monoclinic CsAsS₂ (space group C2/c, no. 15)
functional: r²SCAN+rVV10
density-of-states mass of conduction electrons: 1.8 m₀
effective density of states in the conduction band at room temperature: 6.3e+19 cm^-3
energy offset of the second conduction band from the first: 0.13 eV
hole effective mass mh*: 4.3 m₀
m*_DOS,h: 10 m₀
Nv at room temperature: 8.3e+20 cm^-3

monoclinic NaTlOsCl₆ (space group C2, no. 5)
functional: r²SCAN+rVV10
V/N: 28.0 Å3/atom

PtSnSe4 (space group P2/m)
functional: r²SCAN+rVV10
46 component of the elastic stiffness tensor in Voigt notation: -5.2 GPa

orthorhombic Sc₃Mg₂Zr₂ (space group Cmmm, no. 65)
functional: DFT (r2SCAN)
E_form: 0.01 eV atom⁻¹

Rh3CuGa4 (space group I4/mmm)
functional: DFT (r2SCAN)
occupation n_4p per Ga atom: 2.2
occupied Ga 4p band centre relative to EF: -4.66 eV

trigonal caesium hexahydroperoxostannate (Cs₂SnO₁₂H₆) (space group P3̄, no. 147)
functional: r²SCAN+rVV10
shear modulus: 14.6 GPa
Young's modulus of elasticity: 37.7 GPa
Poisson ratio: 0.29
mass density: 3.93 g/cc
modulus of hydrostatic compression: 28.4 GPa
universal anisotropy factor AU: 0.50

TaW2Mo3 (space group P4/mmm)
functional: DFT (r2SCAN)
mean Ta Bader volume: 15.1 Å3
mean W Bader volume: 16.7 Å3
mean Mo Bader volume: 15.9 Å3

monoclinic Sc₈FeGa₂ (space group C2/m, no. 12)
functional: DFT (r2SCAN)
11 component of the elastic stiffness tensor in Voigt notation: 100 GPa
12 component of the elastic stiffness tensor in Voigt notation: 49.7 GPa
13 component of the elastic stiffness tensor in Voigt notation: 51.0 GPa
22 component of the elastic stiffness tensor in Voigt notation: 116 GPa
23 component of the elastic stiffness tensor in Voigt notation: 44.1 GPa
33 component of the elastic stiffness tensor in Voigt notation: 98.8 GPa